First-principles data

Q: What does r2SCAN+rVV10 give for the reaction La-O + HBr → La-Br + H-O of one molecule with one La-O bond in LaAlO3 in the amorphous state (at one 2.45 Å bond picked for a low transition state, with the attacked La bonded to 7 O, and the leaving O to 1 Al and 2 La at angles of 96° and 122° to the bond) (remark: a learned potential made the glass)?
A: The theoretical gamma-point energy gap of the simulation cell before exposure to the molecule is 4.14 eV.